Computed values

- SnAgLa$_2$ (P2$_1$/m, No. 11): DFT-r2SCAN Fermi-level DOS including spin-orbit effects 0.49 per eV per atom
- CsLi$_2$S$_3$H$_3$ (P2$_1$/m, No. 11): DFT-r2SCAN volume per atom 19.6 Å^3/atom
- Sr7Mn4O12 (P21/c): r2SCAN+U mean atoms-in-molecules (AIM) charge on Sr 1.58 e, mean atoms-in-molecules (AIM) charge on Mn 1.41 e, mean atoms-in-molecules (AIM) charge on O -1.39 e
- Ga$_2$Co$_7$Sc$_3$ (R-3m, No. 166): DFT-r2SCAN ρ × λ (worst axis) 26.2 ×10⁻¹⁶ Ω m²
- Ni$_4$Ca$_2$Sb$_3$As (P-4m2, No. 115): DFT-r2SCAN reflection dip wavelength λ$_{dip}$ 420 nm, reflectance at the dip minimum 33 %
- FeMnLaGe$_2$ (I-4m2, No. 119): DFT-r2SCAN B$_0$ 86 GPa
- ordered AuGa$_{1.5}$Al$_{0.5}$ (P-4m2, No. 115): DFT-r2SCAN computed electronic band gap E$_g$ with SOC included 0.00 eV
- CmRe2O8 (Fm-3m): DFT-r2SCAN formation enthalpy with spin-orbit coupling -2.120 eV atom⁻¹, Fermi-level DOS including spin-orbit effects 0.43 per eV per atom
- PtNi$_5$Fe$_6$ (Cmmm, No. 65): DFT-r2SCAN ρ × λ (worst axis) 9.62 ×10⁻¹⁶ Ω m², spin polarization of the current 45 %
- Mo$_2$VGe (P4$_2$/mmc, No. 131): DFT-r2SCAN unsigned quadrupole coupling constant (QCC) of Mo 2.25 MHz, highest NQR transition frequency for Mo 0.645 MHz, electric field gradient V$_{zz}$ at Ge -2.08 ×10²¹ V/m², electric field gradient asymmetry η at the germanium nucleus 0.36, unsigned quadrupole coupling constant (QCC) of Ge 9.85 MHz, highest NQR transition frequency for Ge 1.62 MHz
- CsLiMnI4 (P21/m): r2SCAN+U+rVV10 net spin moment 0.00 Bohr magnetons per atom
- Ga$_5$Pd$_2$La$_4$ (P2/m, No. 10): DFT-r2SCAN volume per atom 24.1 Å^3/atom